Q: What does DFT-PBEsol give for diffusive transport of ruthenium in the bulk of iridium (remark: the same calculation in r2SCAN missed its lab check)?
A: The energy of substitutional Ru above the most favourable Ru configuration there is 0.00 eV.